{"formula": "HZnOF", "sg": "Pmn21", "xc": "DFT (LDA)", "remark": "doubtful: it includes the strain energy of another functional's geometry", "formation energy [eV/atom]": -1.93}
{"formula": "Y2CN2O2", "sg": "P-3m1", "xc": "SevenNet-l3i5 (machine-learned potential)", "formation energy [eV/atom]": -2.20}